At the DFT (LDA) level, MgGeN2 [P3m1, trigonal] shows a volume of 11.7 Å³ per atom.
At the PET-OMat-S (machine-learned potential) level, FeCoPtNi intermetallic [Pmm2, orthorhombic] (-1.6% strain applied along the [010] axis) shows a volume of 12.4 Å³ per atom.
According to DFT-PBE, the cesium lithium sulfide CsLi3S2 [P-3m1, trigonal] (under biaxial strain of +1% in the (0001) plane) has a volume of 33.9 Å³ per atom.
At the PET-OMat-S+D3(BJ) (machine-learned potential) level, In4PAs2Sb [Pm, monoclinic] shows a volume of 29.3 Å³ per atom.